Computed values

We ran hybrid DFT (HSE06) on the (100) surface of Bi2O2Se (space group C2/c) (12.4 Å film) and found that its computed bandgap energy is 2.25 eV. We ran DFT-PBEsol on a tin dopant on an antimony site (Sn_Sb) (site 2 of 2) in ordered ScAs0.25Sb0.75 (space group Cmmm) (1 of 12 replaced) and found that its near-Fermi-level density of states (DOS, window half-width ≈ 0.4 eV) is 0.252 states/eV per atom. When Y3Cu4Si3Ge (space group Imm2) is calculated with DFT-PBEsol, the near-Fermi-level density of states (DOS, window half-width ≈ 0.4 eV) is 0.242 states/eV per atom and the enthalpy of mixing ΔH_mix from the Immm end members Y3Cu4Si4 and Y3Cu4Ge4 is -3.078 meV atom⁻¹. When an isolated sheet of ordered MoS0.5SeTe0.5 (space group Cm) (2 layers thick) is calculated with mTASK (remark: doubtful), the electron affinity χ is 3.67 eV. We ran DFT-PBEsol on the (010) surface of Sc3P (space group Pnma) (4.1 Å film) and found that its work function φ is 3.18 eV. When a neutral oxygen vacancy (V_O) (site 2 of 4) in WRuIr2O8 (space group Cmm2) (24-atom supercell, referenced to the pure elements) is calculated with DFT-PBEsol, the ΔEf is 3.52 eV. We ran hybrid DFT (HSE06) on a RbBaBr3(1 0 0) slab (space group Pmmn) (12.2 Å slab) and found that its E_vac − E_VBM is 6.25 eV. When a CoPt8(1 1 0) slab (space group I4/mmm) (5.8 Å slab) is calculated with EAM (force field), the surface formation energy is 2.26 J/m^2.